## gaseous Pt(CO)2(PF3), name: dicarbonyl(trifluorophosphine)platinum
G0W0@ωB97X-D3(BJ)//ωB97X-D3(BJ) results
remark: not checked against measurements
ionization energy of occupied level 13, counted from the highest, degenerate levels grouped: 19.6 eV
ionization energy of occupied level 14, counted from the highest, degenerate levels grouped: 22.7 eV
ionization energy of occupied level 15, counted from the highest, degenerate levels grouped: 35.4 eV
ionization energy of occupied level 16, counted from the highest, degenerate levels grouped: 38.4 eV
ionization energy of occupied level 17, counted from the highest, degenerate levels grouped: 39.9 eV